Mn3(PO4)2 (space group P21/c) was studied in r2SCAN+U, where its nearest neighbours (P–O) equals 1.54 Å and its nearest neighbours (Mn–O) equals 2.06 Å.
Within r2SCAN+U, monoclinic TlCa2PuCl8 (space group P2/m, monoclinic) is found to have a nearest neighbours (Ca–Cl) of 2.71 Å, a nearest neighbours (Pu–Cl) of 2.71 Å and a nearest neighbours (Tl–Cl) of 3.06 Å.
Within r2SCAN+rVV10, monoclinic C3H8AgN5O2 (space group P2_1, monoclinic) is found to have a nearest neighbours (N–H) of 1.01 Å, a nearest neighbours (C–N) of 1.16 Å, a nearest neighbours (C–O) of 1.25 Å, a nearest neighbours (O–N) of 1.28 Å and a nearest neighbours (Ag–N) of 2.13 Å.
Within r2SCAN meta-GGA, orthorhombic CaMg6 (space group Pnma, orthorhombic) is found to have a nearest neighbours (Mg–Mg) of 2.90 Å and a nearest neighbours (Ca–Mg) of 3.41 Å.
Within r2SCAN+rVV10, triclinic C30H40CoN6 (space group P-1, triclinic) is found to have a nearest neighbours (N–H) of 1.02 Å, a nearest neighbours (H–C) of 1.08 Å, a nearest neighbours (N–C) of 1.16 Å, a nearest neighbours (C–C) of 1.39 Å and a nearest neighbours (N–Co) of 1.84 Å.
Au8Zn2Ga (space group C2/m) was studied in r2SCAN meta-GGA, where its nearest neighbours (Au–Ga) equals 2.60 Å and its nearest neighbours (Au–Zn) equals 2.65 Å.
orthorhombic MgGaMoO4 (space group Imma, orthorhombic) was studied in r2SCAN+U, where its nearest neighbours (Ga–O) equals 1.86 Å, its nearest neighbours (Mg–O) equals 2.08 Å and its nearest neighbours (Mo–O) equals 2.12 Å.
Within r2SCAN meta-GGA, hexagonal CaAlAsO (space group P6_3mc, hexagonal) is found to have a nearest neighbours (Al–O) of 1.75 Å, a nearest neighbours (Ca–O) of 2.36 Å and a nearest neighbours (Al–As) of 2.44 Å.